Q: What does OFR2 give for Zr4Te3Se5 (Cm) (remark: doubtful: it includes the strain energy of another functional's geometry)?
A: The mixing energy relative to ZrTe2 and ZrSe2 in the P-3m1 structure is 9.516 meV atom⁻¹.

Q: What does DFT-LDA give for Zr4TeSe7 (P3m1) (remark: doubtful: it includes the strain energy of another functional's geometry)?
A: The mixing energy relative to ZrTe2 and ZrSe2 in the P-3m1 structure is 5.907 meV atom⁻¹.